DFT results

SnSeS (P2/m) | r²SCAN+D3(BJ) | mean Sn-site bond distance (CN = 6): 2.641 Å
WFr2OCl5 (I4mm) | GGA-PBEsol | elastic stiffness c44: 7.06 GPa | VRH Poisson's ratio: 0.284 | aggregate compressional wave velocity VP: 1.927 km s⁻¹ | isotropic aggregate VS: 1.059 km s⁻¹ | ΘD (elastic): 113.1 K
TaV3C4 (Pm-3m) | r2SCAN meta-GGA | minimum optical phonon frequency ω_min at the Γ point (imaginary modes negative): 189.6 cm^-1
Ti2BaN3 (Immm) | r2SCAN meta-GGA | electron-phonon coupling constant λ: 0.517 | electron MFP at room temperature: 4.534 nm